At the PBEsol level, the (11-20) surface of AgAl (R-3m) (7.4 Å film) (remark: doubtful: it includes the strain energy of another functional's geometry) shows a surface energy of 1.03 J/m^2. At the RPBE level, a wurtzite aluminum nitride(10-10) slab (16.2 Å thin film) (remark: doubtful: it includes the strain energy of another functional's geometry) shows a surface energy of 2.03 J/m^2. Experimentally, Fe (δ, Im-3m) has a mean surface energy of 2.08 J/m² (at the melting point). At the PBE level, the (110) surface of bcc Fe (Im-3m) (11.9 Å film) (remark: doubtful: it includes the strain energy of another functional's geometry) shows a surface energy of 2.50 J/m^2. At the LDA level, a (010)-oriented surface of Ca-Au compound Ca3Au (Pnma, no. 62) (9.7 Å thin film) (remark: doubtful: it includes the strain energy of another functional's geometry) shows a surface energy of 0.58 J/m^2. At the PET-MAD-S 1.6 (machine-learned potential) level, the (001) surface of GeSiO4 (P21) (14.3 Å film) shows a surface energy of 1.70 J/m^2. According to r2SCAN+rVV10, the (0001) surface of Fe2S3 (R-3c) (6.9 Å film) (remark: doubtful: it includes the strain energy of another functional's geometry) has a surface energy of 1.56 J/m^2. At the PBE level, a cubic lutetium dihydride(110) slab (8.8 Å thin film) (remark: doubtful: it includes the strain energy of another functional's geometry) shows a surface energy of 1.25 J/m^2. At the RPBE level, a (100)-oriented surface of tungsten tin oxide (WSnO4) (Cmmm, no. 65) (13.6 Å thin film) (remark: doubtful: it includes the strain energy of another functional's geometry) shows a surface energy of -0.71 J/m^2. At the PET-MAD-S 1.6 (machine-learned potential) level, the (11-20) surface of GaAlNP (R3m) (5.1 Å film) shows a surface energy of 0.80 J/m^2. At the PBE level, a rutile hafnium dioxide(100) slab (7.3 Å thin film) shows a surface energy of 1.28 J/m^2. At the PBEsol level, a L10 CoPt(110) slab (7.5 Å thin film) shows a surface energy of 2.57 J/m^2. According to PET-OMat-S+D3(BJ) (machine-learned potential), the (11-20) surface of In2PAs (R3m) (4.3 Å film) has a surface energy of 0.61 J/m^2.